Calculated properties

| crystal | symmetry | system | functional | electron work function [eV] |
|---|---|---|---|---|
| Ca7Bi3O2 | I4/mmm | (107) surface | r2SCAN+rVV10 | 3.10 |
| V2B3 | Cmcm | (170) surface | DFT-r2SCAN | 4.70 |
| Zr2Se3 | R-3 | (11-20)-oriented surface | DFT-r2SCAN | 4.51 |
| Th5Ge4S | I4/m | (100)-oriented surface | DFT-r2SCAN | 3.36 |
| Chevrel-phase NaMo6Se8 | - | (10-11)-oriented surface | DFT-r2SCAN | 4.66 |
| La3Mg7Ir4 | C2/m | (001) surface | DFT-r2SCAN | 3.37 |
| Zn3Al2 | R-3m | (01-12)-oriented surface | DFT-r2SCAN | 4.22 |
| AuCu3-type YPd3 | - | (111)-oriented surface | DFT-r2SCAN | 4.00 |
| ThCr2Si2-type LaCo2Si2 | I4/mmm | (102) surface | DFT-r2SCAN | 4.05 |
| YRh3 | P63/mmc | (0001)-oriented surface | DFT-r2SCAN | 2.90 |
| Fe3Pd4 | C2/m | (111)-oriented surface | DFT-r2SCAN | 4.29 |
| Tb5BiTe5 | C2/m | (101) surface | r2SCAN+rVV10 | 3.51 |
| YMg4Pd | Cmcm | (011)-oriented surface | DFT-r2SCAN | 3.26 |
| LiCa3Ga3 | C2/m | (10-1)-oriented surface | DFT-r2SCAN | 2.57 |
| NbW3Mo2 | Imma | (130)-oriented surface | DFT-r2SCAN | 4.06 |
| MgNiAl3 | P21/m | (30-2)-oriented surface, without spin polarization | DFT-r2SCAN | 3.61 |
| TaVCo4 | F-43m | (100)-oriented surface | DFT-r2SCAN | 4.08 |
| 3R-CaGe2 | - | (11-26)-oriented surface | r2SCAN+rVV10 | 3.31 |
| TaMo2B2 | P4/mbm | (111)-oriented surface | DFT-r2SCAN | 4.65 |
| Nb4W2Mo3 | P-3m1 | (11-20) surface | DFT-r2SCAN | 4.55 |
| Y3RuGe2 | Pnma | (102)-oriented surface | DFT-PBEsol | 3.18 |
| Ti4Rh3 | R-3 | (14-50)-oriented surface | DFT-r2SCAN | 4.27 |
| SrPd5 | P6/mmm | (11-20)-oriented surface | r2SCAN+rVV10 | 4.11 |
| Mg2Ag5 | C2/c | (51-1)-oriented surface | DFT-r2SCAN | 4.09 |
| SrPtSi | P213 | (100)-oriented surface | r2SCAN+rVV10 | 3.38 |
| Na7Cd5 | C2/m | (31-2)-oriented surface | r2SCAN+rVV10 | 3.07 |
| Sm2Dy3Ge4 | P21/c | (11-3)-oriented surface | DFT-r2SCAN | 3.33 |
| SrPd2Au4 | I4/mmm | (301)-oriented surface | DFT-r2SCAN | 4.10 |
| Ti3PtC2 | P63/mmc | (10-10)-oriented surface | DFT-r2SCAN | 4.23 |
| Ti6C3O2 | C2/m | (131)-oriented surface | DFT-r2SCAN | 3.15 |
| Zr5CuBi3 | P63/mcm | (10-10)-oriented surface | r2SCAN+rVV10 | 4.08 |
| Y5HgTe4 | I4/m | (110) surface | r2SCAN+rVV10 | 3.08 |